DFT results

| Compound | Space group | Case | Theory | Result | experiment |
|---|---|---|---|---|---|
| CdTeMoO6 | P-421m, No. 113 | two-dimensional crystal, 2-layer | r2SCAN+rVV10 | theoretical smallest direct gap 3.550 eV | bulk CdTeMoO6 (tetragonal, P-421m): band gap = 3.59 eV |
| PdPtSTe | R3m, No. 160 | - | r2SCAN+D3(BJ) | density of states within about 0.2 eV of the Fermi level 0.528 states/eV per atom; mean Fermi velocity 6.441 10⁵ m/s | - |